Simulation summary

According to r2SCAN, BaInGe₂ in Pnma has a barium 5p occupation number per atom of 6.0, a DOS-weighted average of E − EF over occupied Ba 5p states of -13.73 eV, an indium 5s occupation number per atom of 1.3, a DOS-weighted average of E − EF over occupied In 5s states of -4.78 eV, an indium 5p occupation number per atom of 1.8 and a DOS-weighted average of E − EF over occupied In 5p states of -3.31 eV.

According to r2SCAN + spin-orbit coupling, Sr₃SiP₄ in Pnma has a spin splitting of the valence band of 0.00 meV, a coefficient α of the SOC-induced valence-band spin splitting of 0.00 eV Å, a SOC-induced conduction-band spin splitting of 0.00 meV and a spin-splitting strength α in the conduction band of 0.00 eV Å.